Simulation summary

Calculations on ZrSi$_{2}$O$_{6}$ in C222 (-2.4% (001) biaxial strain) with HSE06@PBE yield a calculated minimum vertical band gap of 6.904 eV.

Calculations on MoSSe in P$\bar{6}$m2 (-0.75% (0001) biaxial strain) with B3LYP yield a calculated minimum vertical band gap of 1.838 eV.